Simulation summary

With DFT-HSE06, we obtain for tetragonal TaMo₂B₂ (tantalum molybdenum boride) in P4/mbm (+1.6% biaxial strain in the (001) plane) (remark: doubtful) a strain-induced change in total energy of 11.77 meV per atom.
With DFT-PBEsol, we obtain for cubic ordered Sr₀.₂₅Ca₀.₇₅Po in Pm-3m (+1.5% biaxial strain in the (110) plane) a V/N of 35.6 Å3/atom.
With vdW-DF, we obtain for rhombohedral butter of arsenic in R-3 (at 1.5 GPa) a V/N of 28.6 Å3/atom.
With DFT-r2SCAN, we obtain for CO2 in C2/c (at 1.5 GPa) a conduction-band effective mass of 0.68 m_e.